Calculated properties

1. Tl2Se3(PF6)2 [P1]: r²SCAN+rVV10 mass per unit volume 4.64 g cm⁻³, E_hull (compound itself excluded from the hull) 31 meV per atom, E_coh 3.88 eV atom⁻¹
2. hexagonal Ta2CS [P63/mmc, hexagonal]: r²SCAN mass per unit volume 12.35 g cm⁻³, E_hull (compound itself excluded from the hull) 120 meV per atom, E_coh 7.43 eV atom⁻¹, DOS(E_F) 0.40 per eV per atom
3. hexagonal RaAu2 [P6/mmm, hexagonal]: r²SCAN mass per unit volume 11.42 g cm⁻³, E_hull (compound itself excluded from the hull) -82 meV per atom, E_coh 3.52 eV atom⁻¹, DOS(E_F) 0.27 per eV per atom
4. rhombohedral BiCl3 [R-3c, rhombohedral]: r²SCAN mass per unit volume 4.40 g cm⁻³, E_hull (compound itself excluded from the hull) 9 meV per atom, E_coh 2.68 eV atom⁻¹ [experiment: BiCl3 (Pna21): density = 4.75 g/cm³ (given as specific gravity), cohesive energy = 951.2 kJ/mol (298.15 K, enthalpy of atomisation at 298 K)]